| crystal | space group | system | method | remark | result |
|---|---|---|---|---|---|
| (110)-oriented c-BAs surface | - | 15.3 Å thin film | PBE | - | surface energy γ 1.46 J/m² |
| Ga2AlAs3 | I-4m2 | - | HSEsol | doubtful: the result may owe much to the strain of another method's geometry | computed direct gap Eg,dir 1.327 eV |
| (001)-oriented tetragonal ScLiO2 surface | #92 | 6.6 Å thin film | r2SCAN | - | average nearest-neighbor distance 1.909 angstrom; vertical distance between the film's topmost and bottommost nuclei 5.000 angstrom; shortest nearest-neighbor distance 1.852 angstrom |
| α-TeO2 | - | neutral fluorine in an interstitial position, 24-atom simulation cell, Te-rich chemical potentials | PBE | doubtful: it includes the strain energy of another functional's geometry | formation enthalpy 0.02 eV |
| monoclinic NbHfSe4 | #10 | nanosheet, 3L | PBE+D3(BJ) | - | cleavage energy Ecl 0.56 J/m² |
| GaBP2 | P3m1 | - | WC | - | electron effective mass 0.31 m₀ |
| monoclinic NbS2Cl2 | #12 | neutral chlorine monovacancy, 30-site supercell, all Δμ = 0 relative to the elemental phases | vdW-DF-cx | doubtful: it includes the strain energy of another functional's geometry | formation enthalpy 3.68 eV |
| HfS3 | P21/m | sheet, 1 layer | r2SCAN | - | EA 4.78 eV |
| monoclinic ordered ZrSe1.5S1.5 | #6 | nanosheet, 1 ML | PBE0@PBE | - | computed direct gap Eg,dir 2.073 eV |
| monoclinic Nb4Hf2C5 | #5 | - | PBEsol | - | volume per atom 12.4 Å3/atom |
| mitrofanovite Pt3Te4 | - | - | r²SCAN+SOC | - | near-Fermi-level density of states (DOS, window half-width ≈ 0.4 eV) 0.334 states/eV per atom |
| (111)-oriented cubic C surface | #227 | hydrogen-terminated film, 12.3 Å thick | PBEsol | - | ionisation energy 3.55 eV |